First-principles data

bare α-Al2O3(0001), ordered monolayer of the thiol C7H8S (R-SH → RS* + H*, R = benzyl, H* on a surface anion), 3.41 molecules per nm², 2 per cell; r²SCAN+rVV10 on rev-vdW-DF2 geometries (remark: this kind of calculation missed its lab check; such changes were mostly too negative); change in work function on coating (the step in the vacuum level, with no band bending) -0.01 eV